Computed values

DFT-r2SCAN run on O vacancy near the o-HfO2(100)/a-SiO2 interface, z = 5.7 Å into a-SiO2 (z = 0 at interface 1), bonding neighbors: 2 Si (remark: one site in one model; includes a wider rearrangement of the stack; not converged with the cell's size; the same calculation in HSE06 missed its lab check) finished: effective correlation energy U (charge 0) = 3.46 eV, effective correlation energy U (charge -1) = -0.47 eV
TASK run on substitutional Ga on an Si site near the amorphous SiO2/amorphous InGaZnO4 interface, z = 1.3 Å into a-SiO2 (z = 0 at interface 1), bonding neighbors: 4 O (remark: one site in one model; involves a charge at which the stack's own anions bond to each other; the same calculation in HSE06 missed its lab check) finished: effective correlation energy U (charge 0) = 0.16 eV